| Crystal | System | Theory | Remark | Substitutional tantalum–iridium vacancy pair energy relative to the most stable tantalum state there [eV] |
|---|---|---|---|---|
| interfacial diffusion of Ta along the Ti-terminated Ir(111)–TiN(111) coincidence boundary | 16:13 supercell match, relative rotation 13.9°, with the strain (0.8% and 0.8%) applied to TiN | DFT-PBEsol | the same calculation in r2SCAN missed its lab check; an idealized interface; metastable, as the host can rebuild around the defect | 1.22 |